1. Lu2In in P63/mmc: r2SCAN meta-GGA V/N 25.9 Å³ per atom
2. orthorhombic Cs2CuSb in Cmcm: r2SCAN meta-GGA E_f -0.41 eV/atom
3. BOBr in I4/m: r2SCAN meta-GGA calculated E_gap 4.42 eV
4. rhombohedral Zr2Ir3Al in R-3m: r2SCAN meta-GGA E_f -0.96 eV/atom
5. Gd2Be2O5 in C2/c: DFT (PBE) calculated E_gap 3.01 eV
6. Ti2O3(SO4) in C2/m: HSE06 hybrid DFT net magnetic moment μ 0.00 μB per atom
7. tetragonal TlGa4AsP4 in I-4: an optimally tuned hybrid (PBE-based) tuned short-range exact-exchange mixing parameter 25.4 %, quadratic spread of the Wannier function used to tune the functional 3.66 Å²
8. cubic Cs2YInH6 in Fm-3m: r2SCAN meta-GGA V/N 21.4 Å³ per atom